First-principles data

Crystal  Symmetry  Case  Functional  Remark  Result
β-silicon nitride  -  defect pair of phosphorus incorporated on the silicon sublattice and a hydrogen interstitial defect (P_Si–H_i), most favourable atomic arrangement for each defect charge  HSE06  the pair may not be bound; not checked against measurements  lowest principal value of the elastic dipole tensor for q = +2, EF = E_VBM (positive = expansive) -4.0 eV; intermediate principal value of the elastic dipole tensor (positive = expansive) for charge state +2, Fermi level at the VBM -0.5 eV; largest principal elastic dipole component, q = +2, Fermi level referenced to and set at the VBM (positive sign for lattice dilation) 1.2 eV
Si  Fd-3m  (311) surface, 18.0 Å slab, with a stepped cut in a cell of 7.69 × 13.33 Å at 73°, on one of the slab's two faces, for the outermost Si atom  r2SCAN  -  Bader partial charge QB (min. of 2 distinct values) 0.20 e; Bader atomic charge (maximum of 2 unique values) 0.30 e; shortest Si-Si distance (the lower of its 2 distinct values) 2.27 Å; shortest Si-Si distance (the higher of its 2 distinct values) 2.35 Å
wurtzite Al0.67Sc0.33N(0001) capacitor with short-circuited Mo(110) electrodes  -  8 cation planes thick, ordered alloy with zigzag chains of the rarer cation, bcc Mo strained to fit the film, abrupt single-domain model, with 2/3 N added for each outermost cation at its top interface, at the top electrode  RPBE on r2SCAN+rVV10 geometries  the same calculation in r2SCAN+rVV10 missed its lab check; an electrode reconstructed; includes any change in the interface's bonding  electron barrier change ΔΦn upon polarization switching (away from the electrode minus toward it) 0.13 eV
bare Mo(110) surface  -  MoO2Cl2 adsorbed on a full inhibitor layer of trimethoxy(propyl)silane (bound by Si(nPr)(OMe)3 → SiC5H13O2* + CH2O* + ½ H2; 2.0 per nm²), less one molecule per cell,, 1.54 nm² surface unit cell  rev-vdW-DF2//r2SCAN+rVV10  not checked against measurements  adsorption energy of the intact molecule, negative when bound -4.88 eV
hydrogen interstitial in melt-quenched amorphous InGaZnO4 (3 K/ps)  -  model 4 (168 atoms/cell)  HSE06  a learned potential made the glass; the activation energy is too high, to judge by measurements  long-range migration barrier from the lowest-energy site, charge state +1 1.25 eV
m-Hf0.5Zr0.5O2 (011) slab in vacuum (P21/c, 8 cation layers)  -  alternating Hf and Zr planes, 1 H2O adsorbed per 38 Å² cell on each surface  PBEsol on r2SCAN+rVV10 geometries  the same calculation in r2SCAN+rVV10 missed its lab check  γ_surf (mean of both faces, relative to the crystal and free H2O at 0 K) 0.67 J m⁻²; E_ads per H2O on the clean slab (negative if exothermic) -2.075 eV
amorphous InZnO_x (In/Zn = 1/3)  -  O atom (of a hydroxyl; neighbours Zn at 1.97 Å (which has 4 O), Zn at 2.07 Å (4 O), Zn at 2.15 Å (4 O); H at 1.006 Å; 1.01 Å from the defect) at interstitial H (charge +1; as a hydroxyl; nearest metals Zn at 2.4 Å, Zn at 2.5 Å, Zn at 2.6 Å, In at 2.7 Å and Zn at 2.8 Å), spectrum broadened by 1 eV, photon energies calibrated using the experimental ZnO peak  r2SCAN with a full core hole  not checked against measurements; a learned potential made the glass; includes a lasting rearrangement of the glass  O K-edge peak absorption cross section (single peak) 1.48 Mb
appearance of I⁺ from gaseous InCl2I under electron impact (co-products: InCl2 + 2 e⁻)  -  -  B2GP-PLYP-D3(BJ)//ωB97X-D3(BJ)  not checked against measurements  thermodynamic energy threshold E_thr at 0 K 12.91 eV
aqueous Ge-H bond hydrolysis in GeH(GeH3)2-H (a Ge model cluster)  -  in neat water with 4 additional explicit waters, direct route without adduct formation  PBE0-D3(BJ)/SMD//B3LYP-D4  this method missed its lab check; the change with temperature is unreliable; ωB97M-V's barriers for Ge and SiGe are far above those from measured etch rates  base-10 logarithm of the per-bond Eyring rate (s⁻¹) in neat water at 80 °C -15.1; base-10 logarithm of the per-bond Eyring rate (s⁻¹) in neat water at 160 °C -11.8
bixbyite indium oxide  -  sodium interstitial defect (Na_i)  DD-RSH-CAM + a hydrogenic model with r2SCAN's band mass  a lower state may be missing; the host's gap may be too wide; this method missed its lab check  charge-state transition level (+/0) referenced to the VBM 3.65 eV; charge-state transition level (+/0) under the CBM 0.03 eV
bare Ru(0001) surface  -  tetrakis(dimethylamido)hafnium adsorbed on a full inhibitor layer of pivalic acid (bound by tBuCOOH → C5H9O2* + ½ H2; 3.8 per nm²), 1.57 nm² periodic slab, gas held at 10 Pa  transition-state theory on optB88-vdW//r2SCAN+rVV10  not checked against measurements; with estimated vibrations  log10(θ) at adsorption-desorption equilibrium for the intact molecule, 250 °C, reactions ignored -7.7
(101) face of alpha-cristobalite SiO2 carrying 4.9 hydroxyls per square nanometre as single silanols  -  Hf atom (bonded to 4 O, and to O of the surface) of intact adsorbed Hf(OiPr)4, 0.61 nm⁻² coverage  r2SCAN on r2SCAN+rVV10 geometries  at best metastable, as a reacted form is lower  ground-state q_Bader(Hf) 2.57 e; Q_Bader of Hf (final state, incl. core-hole charge) 2.71 e; adsorbate Bader electron gain in the core-hole state (overstates charge transfer) 0.10
F-loss channel forming SF5⁻ in DEA to gaseous SF6  -  -  CCSD(T)//ωB97X-D3(BJ)  not checked against measurements  thermodynamic energy threshold E_thr at 0 K 0.47 eV
a-HfO2 with a surface OH coverage of 6.7 per nm²  -  reaction O-[C6H11]* + HfCp(NMe2)3 → O-Hf(C5H5)(NMe2)2* + [C6H11]NMe2 (HfCp(NMe2)3 = (cyclopentadienyl)tris(dimethylamido)hafnium) at a full inhibitor layer of 3-hexyne (bound by hexyne + H* → C6H11*; 2.5 per nm²), 1.19 nm² surface unit cell  r2SCAN+rVV10  not checked against measurements; one patch of a glass that a learned potential made; the separated products may be too high  energy of the separated products relative to the separated reactants -0.28 eV
single copper adatom on titanium (0001) subjected to 1.5% in-plane biaxial compression  -  -  PBEsol  the same calculation in r2SCAN+rVV10 missed its lab check on metal adatoms; the program warned about an electronic state  adsorption energy referenced to the isolated gas-phase atom (negative if bound) -3.923 eV
a-Al2O3 with a surface OH coverage of 7.2 per nm²  -  reaction acetone → acetone* (bound by its C and its O), 1.11 nm² surface unit cell  ωB97M-V//r2SCAN+rVV10  r2SCAN+rVV10 missed its lab check on barriers; a lower path may exist; includes a surface proton's move; one patch of a glass that a learned potential made; the slab has a lower form  ΔE‡ (from the adsorbed state) 1.19 eV